Computed values

β-Si3N4, rhodium at an interstitial site (Rh_i), charge +2, spin 1/2, about Ci symmetry, nucleus: Rh with 6 N at 2.29 to 2.49 Å, part of the defect and with the most spin by HSE06 (remark: transition-metal guests' couplings missed their lab check; the orbital term is left out, and may be large) → rhodium-103 principal hyperfine constant smallest in magnitude 4.71 MHz, intermediate-magnitude principal value of the ¹⁰³Rh hyperfine tensor 51.1 MHz, largest-magnitude eigenvalue of the ¹⁰³Rh hyperfine tensor A 81.6 MHz, core-polarisation contribution to the isotropic ¹⁰³Rh hyperfine constant 15.2 MHz